Calculations on a Ni₂CuAl₅(112̄0) slab (R3m, #160) (film thickness 6.9 Å) with r2SCAN+rVV10 yield a surface energy of 1.58 J/m².

With r2SCAN, we obtain for an Al atom occupying a Si lattice site in Ba₂Ga₃Si (P6̄m2, #187) (1 out of 4) a substitution energy of 0.12 eV.